Q: What does DFT (r2SCAN) give for Hf2NbAl [Cmcm]?
A: The volumetric mass density is 10.26 g/cm³, the E_hull (compound itself excluded from the hull) is 25 meV per atom, the energy of cohesion is 5.93 eV atom⁻¹ and the total DOS at the Fermi energy is 0.67 per eV per atom.

Task: estimate the DFT (r2SCAN) result for CePdHg [P-62m].
Answer: mean atomic volume 23.2 Å³/atom

Q: What does strained cells' stresses (r2SCAN+rVV10) give for CuGaTeS [I212121] (temperature: 600, bands: hse06, carriers: holes, doping: 19)?
A: The P-wave modulus M as provided to AMSET is 111 GPa.

Task: estimate the DFT (r2SCAN) result for Sc3AsTe2 [R-3m].
Answer: width of the photon-energy interval showing hyperbolic behaviour 0.00 eV, chroma in the L*a*b* color space 2, lightness L* 64, CIELAB red–green component 0.00, CIELAB b* 2 and lowest of the three principal plasma energies 2.79 eV

Q: What does hybrid DFT (HSE06) give for KBrO4 [I41/a]?
A: The ΔHf is -0.32 eV atom⁻¹.
Experimentally, KBrO4 (Pnma) has a formation enthalpy of -287.61 kJ/mol (single crystal, 298 K).

Q: What does HSE06 with spin-orbit coupling where it matters, over all directions give for ZnAuGaS3 [P1]?
A: The effective mass of electrons is 0.28 m0.

Task: estimate the r2SCAN+rVV10 result for Sr4LaTe5 [I4/m].
Answer: plasma frequency anisotropy ωp,mid/ωp,max along the principal axes 0.89, solar absorptance αs (flat surface) 78 %, light transmittance τv of a layer of thickness 200 nm under daylight illumination 53 %, −Re(ε)/Im(ε) at a wavelength of 555 nm 0.00, power reflection coefficient at 555 nm 17 % and polarization-dependent reflectance difference (555 nm) 0 points

Task: estimate the r2SCAN+rVV10 result for KPd2In3 [P6/mmm].
Answer: ΔHf -0.38 eV atom⁻¹